compound & symmetry & system & theory & remark & result \\
\hline
polar Pca2₁ phase of HfO$_2$ with 6.25 cat.% Ti & - & film orientation (111), +2% biaxial strain, single quasi-random Hf$_{30}$Ti$_2$O$_{64}$ supercell, lowest unconstrained path located for switching 32 formula units & GGA-PBEsol & not checked against measurements & switching barrier 35.0 meV per formula unit \\
gas-phase reaction Lu(NEtMe)3 → LuH(NEtMe)2 + MeN=CHMe & - & - & PBE0-D3(BJ) & not checked against measurements & reaction enthalpy at 298 K 183.0 kJ/mol; reaction entropy at 298 K and 1 bar 197 J/(mol K) \\
gas-phase ion-pair formation e⁻ + ZrCpBr → ZrCp⁺ + Br⁻ + e⁻ & - & - & ωB97M-V//ωB97X-D3(BJ) & not checked against measurements & thermochemical threshold energy at 0 K 7.04 eV \\
an interstitial O2 molecule in amorphous In-Ga-Zn oxide (In:Ga:Zn = 10:1:1) & - & at a site beside a void where it rests at charge 0 as a triplet O2 molecule, with O bonded to In at 2.54 Å, and O bonded to Zn at 2.39 Å & DD-PBE0 & a learned potential made the glass; not checked against measurements, and a related check on crystals missed; one site in one model & transition level below conduction band (0/-2) 0.74 eV; transition level below conduction band (0/-1) 1.03 eV; transition level below conduction band (-1/-2) 0.44 eV \\
ligand substitution [Hg(NH$_3$)(H$_2$O)$_5$]²⁺ + NH$_3$ ⇄ [Hg(NH$_3$)$_2$(H$_2$O)$_3$]²⁺ + 2 H$_2$O in aqueous medium & - & - & LC-ωPBE-D3(BJ)/SMD//B3LYP-D4 with no outer waters & the same calculation in ωB97M-V/SMD missed its lab check; the method's mean absolute error on like measurements is 8.8 log units & log10 of the binding constant at 25 °C 14.6 \\
Sr-site-substituted SrTiO$_3$ in the perovskite structure (4 Ca per 8 f.u.) & - & one quasi-random supercell, film orientation: (110), biaxial strain: +2%, space group: P1, pseudocubic axes: a ≤ b & DFT-LDA & not checked against measurements; the perovskite cell's tilts and polarity may come from its cation order; for one orientation of the dopants & mean bond angle at the anions that join octahedra 160.2 degrees; largest deviation of a cell angle from 90° 1.8 degrees \\
unsupported 3-cation-layer HfO$_2$ (111) slab cleaved from the monoclinic P21/c phase & - & F substituted for O at 2 F per O, 4 O replaced per 49 Å² on each face & r2SCAN+rVV10 & not checked against measurements & effective coordination number in cation layer 1 (counted from the surface, mean of both faces) 6.4; effective coordination number in cation layer 2 (counted from the surface, mean of both faces) 6.7 \\
layered hexagonal GaN, held flat & - & in-plane lattice fixed to that of wurtzite (0001) at -1% biaxial strain & r2SCAN+rVV10 & - & mean Bader charge of Ga 1.71 e; mean Bader charge of N -1.71 e \\
α-quartz SiO$_2$(0001) with 9.7 OH per nm² before adsorption, all in geminal Si(OH)2 pairs, after taking up 2.8 HF per nm² & - & reaction HF(g) → HF(surface, split or whole), simulation cell with a 1.44 nm² cross-section parallel to the surface & HSE06//r2SCAN+rVV10 & not checked against measurements & mean reaction energy (from zero up to this coverage) -0.66 eV; mean reaction energy (from 1.4 per nm² up to this coverage) -0.71 eV \\
Co adatom on Si-terminated fluorite CoSi2(311) & - & most stable termination, unreconstructed & r2SCAN meta-GGA & not checked against measurements; its lowest form is Si vacancy plus Si adatom plus Co adatom; the vibrations may not be converged with the k-points; a lower path may exist; the vibrations' electronic state is unsure; this ideal face wouldn't be stable in equilibrium & Vineyard attempt frequency (across [0-11]) 130 THz \\
wurtzite CoO(0001) with 5.7 bridging OH per nm² (a model of cobalt's native oxide) & - & inhibitor layer of butylphosphonic acid (bound by BuPO3H2 → PC4H10O3* + H*), 1.40 nm² cell & r2SCAN+rVV10 & this method missed its lab check on layers' densities and losses; some protons have moved & saturation coverage (until sites run out or further molecules gain over 1.3 eV less than the first) 2.8 molecules per nm² \\
rutile SnO2 & P42/mnm & Fe on Sn's site, charge 0, spin 2, about D2h symmetry, nucleus: O with 2 Sn at 2.03 to 2.04 Å and 1 Fe at 2.06 Å, 2.06 Å from the atom with the most spin, mean of 2 alike & HSE06 hybrid DFT & - & isotropic ¹⁷O hyperfine coupling a -20.0 MHz; axial ¹⁷O hyperfine coupling b (A∥ = a + 2b) -3.32 MHz; quadrupole coupling eQVzz/h of ¹⁷O 6.29 MHz; field-gradient asymmetry η 0.17; net spin on the atom (in its Voronoi cell) 0.106 electrons; net s spin on the atom (in its PAW sphere) 0.010 electrons \\
a rearranged form of bare β-Ga2O3(010), after replacing 5.1 O per nm² by 2 Cl each & - & 1.37 nm² cell & HSE06//r2SCAN+rVV10 & a rebuilt layer, which a real surface needn't reach & shift of the vacuum level from the unmodified surface (against the potential deep in the slab) 0.24 eV \\
fragmentation of gaseous GeCl$_3$(NC$_4$H$_8$) into GeCl$_3$ and NC$_4$H$_8$⁻ upon electron capture & - & ligand: pyrrolidino & ωB97M-V//ωB97X-D3(BJ) & not checked against measurements & thermochemical threshold energy at 0 K 2.53 eV \\
electron-attachment-induced cleavage of vapor-phase GeH$_2$(CO) into neutral GeH(CO) and the atomic hydrogen anion & - & - & PBE0-D3(BJ)//ωB97X-D3(BJ) & not checked against measurements & thermochemical threshold energy at 0 K 2.01 eV \\
gaseous RuCp⁺ & - & cation of: (cyclopentadienyl)ruthenium & ωB97M-V//ωB97X-D3(BJ) & - & ground-state spin multiplicity 1 \\
amorphous InGaZnO$_4$ cooled from the melt at 3 K/ps & - & O atom (bonded to 2 Ga and 1 Zn; 3.11 Å from the defect) at interstitial H (charge -1; as H on metal; nearest metals Zn at 1.7 Å, In at 1.8 Å, In at 2.8 Å, Ga at 3.3 Å and Zn at 3.5 Å) & HSE06 on r2SCAN geometries & such values missed their lab check; a learned potential made the glass; usually not the lowest form at this charge & quadrupole coupling C_Q of ¹⁷O 5.02 MHz \\
CO adsorbed on Ir(111) precovered with 4.8 CH3C per nm² & - & 1.03 nm² cell & rev-vdW-DF2 & - & shortest bond from adsorbate C to surface Ir 1.83 Å; C-O bond length within the adsorbate 1.16 Å \\
CH$_2$C adsorbed on the Mo(111) surface & - & - & optB88-vdW//rev-vdW-DF2 & the same calculation in rev-vdW-DF2 missed its lab check & formation energy (against CH4(g) and H2(g)) 1.43 eV \\
MoC & #187 & Ru$_{\mathrm{Mo}}$ center, element-rich limits at μ$_i$ = μ$_i$(pure element) or where a vacancy formation energy reaches zero, other compounds neglected & PBEsol on r2SCAN geometries & not checked against measurements & solution energy (Mo-rich, Ru from bulk Ru) 0.93 eV; solution energy (C-rich, Ru from bulk Ru) 0.48 eV \\
amorphous WO$_3$ slab with a surface OH density of 4.1 per nm², modeling the native oxide on tungsten & - & reaction O-H* + MoCl5 → O-MoCl4* + HCl, 1.46 nm² slab cell, gas phase at 10 Pa & transition-state theory on optB88-vdW//r2SCAN+rVV10 & r2SCAN+rVV10 missed its lab check on sticking probabilities; a lower path may exist; one patch of a glass that a learned potential made & Arrhenius activation energy of the reaction from the adsorbed state (250 °C) 1.03 eV; log10 of the rate constant of the reaction from the adsorbed state in s⁻¹ (250 °C) 3.9; log10 of the reverse rate constant in s⁻¹ (250 °C) 12.1; log10 of the reaction probability per collision (250 °C) -1.9 \\
adsorbate-free α-Al$_2$O$_3$(0001) & - & ordered monolayer of the carboxylic acid C13H10O2 (R-COOH → RCOO* + H*, R = biphenyl-4-yl, H* on a surface anion) & r2SCAN+rVV10 on rev-vdW-DF2 geometries & not checked against measurements; a small difference, which magnifies errors & reaction energy per added molecule (on going from 2.56 to 3.41 per nm², negative if favourable) -3.7 eV; reaction energy per added molecule (on going from 3.41 to 5.11 per nm², negative if favourable) -2.9 eV \\
one Br atom on free-standing graphene with a six-atom hole (one ring) whose 6 rim atoms are replaced by N & - & - & r2SCAN+rVV10 & r2SCAN+rVV10 missed the one such barrier measured; may not be converged & energy relative to the free atom (at the transition state for passing through) 0.18 eV; energy relative to ½ Br2 (at the transition state for passing through) 1.33 eV \\
In-Ga-Zn oxide (amorphous, 1:2:1 metal atomic ratio) & - & O atom (bonded to 1 In and 2 Ga at 1.91 to 2.05 Å), pristine, quenched model 1 & r2SCAN with semicore states & such values missed their lab check; a learned potential made the glass & quadrupole coupling C_Q of ¹⁷O 5.79 MHz \\